{"compound": "clean m-HfO₂(1̄11)", "system": "surface Hf atom (bonded to 6 O, and to F of the adsorbate; 1.4 Å below the adsorbate-free surface's top heavy atom; one of 2 alike) beside intact adsorbed SiF4, coverage 0.76 per nm²", "method": "r2SCAN ΔSCF on r2SCAN+rVV10 geometries", "remark": "its lab check passed, but had no case like this; at best metastable, as a reacted form is lower; less sure for a transition metal in a compound", "core-level Hf 4f7/2 binding-energy shift (relative to the substrate's own line) [eV]": 0.23, "initial-state part of the Hf 4f7/2 shift (relative to the substrate's own line) [eV]": 0.12, "final-state (screening) part of the Hf 4f7/2 shift (relative to the substrate's own line) [eV]": 0.11}